According to vdW-DF2, a Eu_{Sr} center in ordered Sr0.5Ca0.5AuSn (No. 164) (substitution level 1/6) (remark: doubtful: it includes the strain energy of another functional's geometry) has a substitution energy E_sub of 0.21 eV.
At the GGA-PBEsol level, a Cr_{Ta} center (site 1 of 2) in 6R-tantalum disulphide (substitution level 1/8) (remark: doubtful: it includes the strain energy of another functional's geometry) shows a substitution energy E_sub of 1.21 eV.
At the r²SCAN level, a Nb_{Ti} center (3-fold site) in WTiC2 (tungsten titanium carbide) (No. 157) (substitution level 1/9) shows a substitution energy E_sub of -0.05 eV.
According to GGA-PBEsol, a N_{B} center (site 2 of 5) in magnesium heptaboride (MgB7) (No. 12) (substitution level 1/56) has a substitution energy E_sub of -0.07 eV.
At the DFT-LDA level, a Ni_{Co} center in UCo2Ge2 (uranium cobalt germanide) (No. 139) (substitution level 1/10) (remark: doubtful: it includes the strain energy of another functional's geometry) shows a substitution energy E_sub of -0.03 eV.
At the r2SCAN+SOC level, an In_{Sc} center (8-fold site) in Sc5Si3 (scandium silicide) (No. 193) (substitution level 1/30) shows a substitution energy E_sub of 1.74 eV.
According to r²SCAN, a vanadium atom occupying a Mo lattice site in Hg2Mo2O7 (mercury molybdenum oxide) (No. 13) (substitution level 1/8) (remark: doubtful: the cells may differ in a second way, such as a distortion that only some of them made, so their differences needn't come from the stated change) has a substitution energy E_sub of 0.77 eV.
According to GGA-PBEsol, a K_{Sr} center (16-fold site) in intermetallic Sr5Ga9 (No. 166) (substitution level 1/10) (remark: doubtful) has a substitution energy E_sub of 1.26 eV.
According to mBEEF, a Br_{Se} center in Ga2CuAsSe2 (No. 119) (substitution level 1/10) (remark: doubtful: it includes the strain energy of another functional's geometry) has a substitution energy E_sub of 1.10 eV.
According to GGA-PBEsol, a Sb_{Se} center (site 2 of 3) in a sheet of CuNb2Se6 (copper niobium selenide) (substitution level 1/18) has a substitution energy E_sub of 1.42 eV.
According to PET-OMat-S (machine-learned potential), As substituting for W in W2B (I4/mcm) (1 in 16) has a substitution energy E_sub of 2.72 eV.
According to DFT-LDA, a Sb_{Ge} center (site 2 of 7) in Y4Ge7 (yttrium germanide) (No. 4) (substitution level 1/28) (remark: doubtful: it includes the strain energy of another functional's geometry) has a substitution energy E_sub of 0.42 eV.
At the HSE06+D3(BJ) level, a Cl_{S} center (site 1 of 3) in MoTaS3Se (No. 8) (substitution level 1/18) (remark: doubtful: it includes the strain energy of another functional's geometry) shows a substitution energy E_sub of -0.37 eV.
According to PET-OMat-S (machine-learned potential), a Ta_{Ni} center in B2 nickel monoaluminide (substitution level 1/16) has a substitution energy E_sub of 2.65 eV.
At the optB88-vdW level, an In_{Zn} center in intermetallic La2Rh3Zn (No. 166) (substitution level 1/4) (remark: doubtful: it includes the strain energy of another functional's geometry) shows a substitution energy E_sub of 0.09 eV.
At the HSE level, an As_{Cu} center in copper zinc tin sulphide (Cu2ZnSnS4) (No. 121) (substitution level 1/10) shows a substitution energy E_sub of 3.47 eV.
At the HSE level, a C_{N} center (next to 3 Mg, 1 Ti and 2 Zr) in ordered MgZr0.5Ti0.5N2 (No. 10) (substitution level 1/16) shows a substitution energy E_sub of 4.34 eV.
At the r²SCAN level, a Pb_{Al} center in AlIn2PSb2 (No. 119) (substitution level 1/5) (remark: doubtful) shows a substitution energy E_sub of 1.24 eV.
According to PET-OMat-S (machine-learned potential), Ga substituting for Al in H6AlO4I (C2/c) (1 in 4) has a substitution energy E_sub of 3.21 eV.
At the HSE level, a Pt_{Ge} center in chalcopyrite-type zinc germanium diphosphide (substitution level 1/8) (remark: doubtful: it includes the strain energy of another functional's geometry) shows a substitution energy E_sub of 1.32 eV.
According to N12, Hf substituting for Sc (site 2 of 5) in Mg3Sc12Zr (P4/mmm) (1 in 24) (remark: doubtful: it includes the strain energy of another functional's geometry) has a substitution energy E_sub of 0.10 eV.
At the PET-OMat-S (machine-learned potential) level, a Sb_{Mg} center (site 2 of 3) in ordered Mg0.625Zn0.375O (No. 10) (substitution level 1/10) shows a substitution energy E_sub of 7.01 eV.
At the r²SCAN level, Au substituting for Fe in FeAl (Pm-3m) (1 in 16) (remark: doubtful: the cells may be in different spin or electronic states, so their differences needn't come from the stated change) shows a substitution energy E_sub of -1.48 eV.
At the r²SCAN level, a Li_{Cu} center (site 1 of 2) in intermetallic AuCu3 (No. 139) (substitution level 1/24) shows a substitution energy E_sub of -0.62 eV.
According to AM05, a Sn_{Sb} center (5-fold site) in Sr2Rh4BiSb3 (strontium rhodium bismuth antimonide) (No. 21) (substitution level 1/9) (remark: doubtful: it includes the strain energy of another functional's geometry) has a substitution energy E_sub of 0.29 eV.
At the SevenNet-l3i5 (machine-learned potential) level, an Al_{S} center in hexagonal gallium monosulfide (substitution level 1/16) (remark: doubtful: it includes the strain energy of another functional's geometry) shows a substitution energy E_sub of 2.99 eV.
At the r2SCAN+SOC level, a Si_{In} center (next to 3 As and 1 Sb) in ordered In0.75Ga0.25As0.25Sb0.75 (No. 160) (substitution level 1/12) shows a substitution energy E_sub of 1.71 eV.
According to HSE, a Si_{Ge} center in YPt2Ge (yttrium platinum germanide) (No. 62) (substitution level 1/8) has a substitution energy E_sub of -0.54 eV.
At the TM level, Cd substituting for Al (next to 8 Al, 2 Cu and 2 Ti) in TiAgCuAl9 (P4mm) (1 in 36) (remark: doubtful: it includes the strain energy of another functional's geometry) shows a substitution energy E_sub of 0.51 eV.
At the vdW-DF2 level, a Hg_{In} center (site 6 of 7) in ordered In0.875Ga0.125As0.75Sb0.25 (No. 6) (substitution level 1/14) (remark: doubtful: it includes the strain energy of another functional's geometry) shows a substitution energy E_sub of 1.45 eV.
At the r2SCAN+SOC level, a Zr_{Y} center in Y2Pt9Sb (yttrium platinum antimonide) (No. 123) (substitution level 1/4) shows a substitution energy E_sub of -0.29 eV.
At the r²SCAN level, a Cd_{In} center (site 1 of 3) in ordered In0.375Ga0.625As (No. 6) (substitution level 1/6) shows a substitution energy E_sub of 0.95 eV.